When the band of the O-H stretch of OH bonded to Zr (the 2nd highest in wavenumber of 3 such; one mode per cell) at the reacting site before the step Zr-O-H* + HfCl4 → Zr-O-HfCl3* + HCl (earlier: ZrCl4 binds at O-H and loses Cl as HCl, then H2O replaces the grafted group's Cl with OH, releasing HCl (three times)) on SiO₂(101) (α-cristobalite, 4.9 single silanols/nm²) (simulation cell of 1.6 nm²) is calculated with rev-vdW-DF2 (remark: such values missed their lab check in r2SCAN+rVV10), the ω_harm is 3717 cm-1.